## YPd₃S₄(211) surface [Pm3̄n]
r2SCAN results
E_surf: 0.81 J/m2

## Fe₈Co₂Si(201) surface [C2/m]
r2SCAN results
E_surf: 2.63 J/m2